Calculated properties

Formula & System & Functional & Remark & Result \\
\hline
pseudomorphic Al0.25Ga0.75As on GaAs(001) & As atom (bonded to 1 Al at 2.45 Å and 3 Ga at 2.46 Å; 2.1 Å into the Al0.25Ga0.75As from the interface) in a stack & r2SCAN ΔSCF on HSE06 geometries & atoms' shifts narrowly missed their lab check; one small model of the interface; the alloy is an ordered stand-in; includes this model's interface dipole & core-level As 3d binding-energy shift (relative to the mean line inside the GaAs) -0.04 eV \\
Ruddlesden-Popper Sr$_3$Ti$_2$O$_7$ with 1 Al_Ti + 1 Nb_Ti in a supercell of 2 formula units & lowest arrangement found, stress-free, space group Amm2, the ideal Ruddlesden-Popper cell's axes a ≤ b & DFT (PBEsol) & the same calculation in r2SCAN+rVV10 missed its lab check & soft-mode frequency along a 131 cm-1; soft-mode frequency along b 131 cm-1; soft-mode frequency along c 189 cm-1; soft-mode share of the ionic permittivity along a 0.17; soft-mode share of the ionic permittivity along b 0.17; soft-mode share of the ionic permittivity along c 0.31 \\